| formula | space group | case | method | remark | result |
|---|---|---|---|---|---|
| gas-phase oxidative addition MoCp2 + SiH2Cl2 → Mo(SiH2Cl)Cp2Cl | - | - | PBE0-D3(BJ)//ωB97X-D3(BJ) | the same calculation in ωB97M-V missed its lab check on activation energies; spin-contaminated | enthalpic barrier at 298 K from infinitely separated reactants along the singlet reaction path 26.0 kJ/mol |
| amorphous SiO₂ film surface with an areal OH density of 4.1/nm² | - | reaction O-H* + Hf(NEtMe)4 → O-Hf(NEtMe)3* + HNEtMe (Hf(NEtMe)4 = tetrakis(ethylmethylamido)hafnium) at a full inhibitor layer of acetic acid (bound by AcOH + OH* → C2H3O2* + H2O; 3.4 per nm²), less one molecule per cell,, 1.45 nm² slab cell, gas phase at 10 Pa | transition-state theory on optB88-vdW//r²SCAN+rVV10 | not checked against measurements; from a constrained structure, not a true saddle; one patch of a glass that a learned potential made; the slab has a lower form; with estimated vibrations | log kb (base 10, backward reaction, s⁻¹) at 250 °C -1.0; base-10 logarithm of the reactive sticking coefficient, 250 °C -1.0 |
| thermal ALD of CuAl2 on Al-terminated θ-CuAl2(001) from Cu(hfac)(vtms), then Al(C2H5)3 | - | doses: 10 Pa for 2 s then 100 Pa for 10 s, with 5 s purges, hfac: hexafluoroacetylacetonate, vtms: vinyltrimethylsilane, SiC5H12 | a mean-field microkinetic model on r²SCAN+rVV10//rev-vdW-DF2 (worse than guessing on published processes) | this model missed its lab check; the model has no sink for the precursor's carbon, so any that stays limits growth; saturation is unsure, as dense layers rebuild the surface; no growth of CuAl2, with solid C favoured; that may be false, as this functional puts deposition too far uphill; the co-reactant alone keeps depositing its own metal | net Al gain per ALD cycle at a substrate temperature of 400 °C 0.00 atoms/nm²; net Cu gain per ALD cycle at a substrate temperature of 400 °C 0.00 atoms/nm² |
| a bilayer of α-In2Se3-type In2S3 (fourfold side down) midway between AbBcA BaAcB and AbBcA CbBaC stacking | - | sites lettered from the bottom, anions in capitals | DFT-LDA | not checked against measurements; rough, as the gap is nearly or fully closed; a layer's own planes slip at some shifts, so it may keep its form only by symmetry | energy relative to AbBcA BaAcB stacking 21.73 meV per unit cell; d_int (distance between the layers' facing atomic planes) 2.956 Å; potential step ΔV (upper minus lower vacuum) -2708.4 mV |
| c-indium(III) oxide | - | V_In, charge 0, spin 1/2, on the In site with 6 O at a mean 2.19 Å, about C2 symmetry, nucleus: In with 5 O at 2.09 to 2.19 Å, 2.51 Å from the atom with the most spin, mean of 2 alike | DD-PBE0 on HSE06 geometries | the isotropic part lacks core polarization | isotropic hyperfine coupling constant a_iso for ¹¹⁵In -28.5 MHz; axial component of the ¹¹⁵In hyperfine tensor, (A∥ − a_iso)/2 0.61 MHz |
| cubic osmium monosilicide | #221 | Si_Os | LAK + defect scattering theory | not checked against measurements; spin-orbit coupling would change it | residual resistivity per atomic percent in the dilute limit 11.3 μΩ cm per at.% |
| zinc(II) oxide | - | N_O, charge +1, spin 1, about C1 symmetry, nucleus: O with 4 Zn at 1.92 to 2.00 Å, 3.18 Å from the atom with the most spin | r²SCAN on HSE06 geometries | this charge is never the stable one | quadrupolar coupling constant χ of oxygen-17 -0.76 MHz; local spin population from Voronoi analysis 0.051 electrons |
| the reaction Al(CH3CH(CH2)CH3)3Cl* + CoCl* → Al(CH3CH(CH2)CH3)2Cl* + Co(CH3CH(CH2)CH3)Cl* on Al/Co-terminated CoAl(110) | - | - | RPBE//rev-vdW-DF2 | the program warned about an electronic state; may include the slab's own magnetism; further bonds break past the saddle | Ea relative to separately adsorbed reactants 0.74 eV |
| one Ag atom adsorbed on free-standing monolayer graphene with a pentagon-heptagon grain boundary of tilt angle 21.8° | - | at the saddle point for penetration through the sheet | r²SCAN+rVV10 | - | absolute out-of-plane displacement from the sheet mid-plane 0.25 Å; Bader charge of Ag 0.63 e; Hirshfeld moment on Ag 0.07 μ_B; total magnetic moment 1 μ_B; shortest Ag-C distance 1.96 Å; energy required to deform the sheet 11.42 eV |
| Cu(111) (clean surface) | - | reaction C11H19O2* + H2O → Hthd + OH* at a full inhibitor layer of 2,2,6,6-tetramethyl-3,5-heptanedione (enol) (bound by Hthd → C11H19O2* + ½ H2; 1.3 per nm²), 1.48 nm² slab cell, gas phase at 10 Pa | transition-state theory on rev-vdW-DF2//r²SCAN+rVV10 | r2SCAN+rVV10 missed its lab check on layers' densities and losses; includes a rearrangement of the surface | Arrhenius activation energy of the reaction from the adsorbed state at 250 °C 0.25 eV; log k (base 10, k in s⁻¹) for the surface reaction from the adsorbed state at 250 °C 9.9 |
| pseudomorphic V film on fcc Co(110) | - | θ = 1 ML | r²SCAN+rVV10 | - | work function, φ 3.99 eV; nearest-neighbour distance between first-layer atoms and substrate Co atoms 2.46 Å; Bader charge per atom in the first layer 0.62 e; magnitude of the Hirshfeld spin moment per top-layer atom 1.92 μ_B; εd − EF (top layer) 0.32 eV |
| intact Si–Si bond close to the Si₄O₅N₂/Si(001) interface | - | 1.0 Å into the Si from interface 1, total charge 0, reaction: Si-Si + H2 → Si-H + H-Si | HSE | one path at one site in one model; not checked against measurements | forward barrier height 2.21 eV; ETS − EFS 1.73 eV; total-energy change from initial to final state 0.48 eV |
| monoclinic HfO2 | P21/c | interstitial B, net spin 1 μB at charge +2 and 0 μB at charge +1, in a metastable form at charge +2 | HISS | one charge is never the lowest (negative U); such barriers missed their lab check, and real ones can be far lower | height of the crossing point above the initial-state minimum in the configuration coordinate diagram, electron capture at q = +2 0.40 eV; Marcus barrier for conduction-band electron capture by the +2 charge state 0.33 eV |
| amorphous Al₂O₃ film surface with an areal OH density of 7.2/nm² | - | reaction O-H* + Mo(MeCp)(CO)2(NO) → O-Mo(CO)2(NO)* + MeCpH (Mo(MeCp)(CO)2(NO) = dicarbonyl(methylcyclopentadienyl)(nitrosyl)molybdenum) at a full inhibitor layer of acetic acid (bound by AcOH + OH* → C2H3O2* + H2O; 5.4 per nm²), less one molecule per cell,, 1.11 nm² slab cell, gas phase at 10 Pa | transition-state theory on optB88-vdW//r²SCAN+rVV10 | not checked against measurements; a higher saddle may lie on the way; an unconfirmed saddle; one patch of a glass that a learned potential made; the reference layer relaxed to a lower form; the slab has a lower form; with estimated vibrations | log10 of the site-normalized net reaction rate in s⁻¹ at 150 °C, with competing channels neglected -22.7; log10 of the site-normalized net reaction rate in s⁻¹ at 250 °C, with competing channels neglected -18.8; log10 of the site-normalized net reaction rate in s⁻¹ at 350 °C, with competing channels neglected -16.1 |
| amorphous InGaZnO4 of low density (4.75 g/cm³) | - | Zn atom (neighbours O at 1.90, 1.91, 1.92 and 2.21 Å; nearest metal Zn at 2.91 Å), defect-free, quenched sample 2 | HSE06 ΔSCF on r²SCAN geometries | not checked against measurements; a learned potential made the glass | Zn 2p BE shift vs. mean Zn BE of the defect-free film -0.24 eV |
| beta-gallium(III) oxide | - | As_Ga, Ga(oct) site, charge state 0, [defect] = 1 × 10²⁰ cm⁻³, directional average | PBEsol (partly with r²SCAN force constants) + T-matrix and Boltzmann transport | the same calculation in r2SCAN missed its lab check | lattice thermal conductivity at 300 K with defect scattering from the mass difference only 17.0 W/m-K; lattice thermal conductivity κL at 300 K including only the force-constant perturbation of the defect 15.5 W/m-K |
| oxygen vacancy near the Al₂O₃/Al₀.₂₅Ga₀.₇₅N(0001) interface | - | 2.7 Å from the Ga-face Al₀.₂₅Ga₀.₇₅N (0001) interface (interface 1) into the amorphous Al₂O₃, bonded to 4 Al | HISS | one site in one model; a metastable level in HSE06; includes a wider rearrangement of the stack; the same calculation in HSE06 missed its lab check | thermodynamic charge-state transition energy (+1/0) from the valence band top of Al₀.₂₅Ga₀.₇₅N 2.96 eV |
| amorphous In-Ga-Zn-O (In:Ga:Zn = 1:3:2) | - | In atom (with a share of the trapped electrons; neighbours O at 2.25, 2.30, 2.35, 2.56 and 2.64 Å; nearest metal Zn at 2.84 Å; 3.27 Å from the defect) at interstitial H (charge -1; as a hydroxyl; nearest metals Ga at 2.3 Å, Zn at 2.6 Å, Ga at 2.7 Å, Zn at 2.9 Å and Zn at 3.3 Å) | r²SCAN | a learned potential made the glass; metals trap two of the electrons, and in HSE06 such forms are almost never as stable as charge +1 | increase in s-electron count within the atomic sphere relative to the same atom without the defect 0.29 |
| cubic BAs | F-43m | interstitial H next to interstitial H, charge 0, C3v symmetry, atom: the defect's H nearest to As, with 1 As and 1 B as neighbours | r²SCAN | the cell may be too small | highest single-atom vibrational wavenumber with all other atoms frozen 2138 cm⁻¹; Einstein wavenumber along the intermediate principal axis (all other atoms fixed) 646 cm⁻¹; Einstein-oscillator wavenumber ν̃_E for one atom vibrating along its axis of smallest force constant in an otherwise rigid lattice 645 cm⁻¹ |
| SiF₂* → SiF* + F* on Mo(111) | - | - | rev-vdW-DF2 | not checked against measurements | reaction energy for separately adsorbed reactants and products -0.26 eV |
| single C atom inserted into amorphous Ta₃₆Si₁₄N₅₀ | - | mean over cells, at the highest saddle of the easiest endless path | r²SCAN | a learned potential made the glass | distance from C to the nearest host atom 1.54 Å; coordination number of C 4.3 |
| Ge–O bond scission in GeCl₃-OGeH₃, a molecular model of GeO₂, via acidic hydrolysis with H₃O⁺ in water | - | 3 added explicit waters, c(etchant) = 1 mol/L, along the associative path | r²SCAN-D4/SMD//B3LYP-D4 | this method missed its lab check | largest free energy barrier at 25 °C measured from the reactants or any preceding minimum 63.5 kJ/mol; log10 of the per-bond transition state theory rate in s⁻¹ at 25 °C in 1 M etchant 1.7 |
| NF₃ adsorbed on the bare (0001) facet of Ti | - | coverage 0.84 per nm², reacted: split into N (on Ti) and 3 × F (on Ti), 3 F-N bonds opened | rev-vdW-DF2 | the same calculation in r2SCAN+rVV10 missed its lab check; the program warned about an electronic state; other products may be lower | reactive chemisorption energy, gas-phase reference (negative = exothermic) -18.50 eV |
| PtSi | Pnma | free-standing 1.08 nm thick (010) film, 6 atomic layers, 300 K, current along [100] | r²SCAN | not checked against measurements | ballistic-limit G/W (chemical potential shift Δμ = -0.2 eV) 5.23 G₀/nm; ballistic-limit G/W (chemical potential shift Δμ = -0.1 eV) 5.36 G₀/nm; ballistic-limit G/W (chemical potential shift Δμ = +0.1 eV) 5.71 G₀/nm; ballistic-limit G/W (chemical potential shift Δμ = +0.2 eV) 4.91 G₀/nm |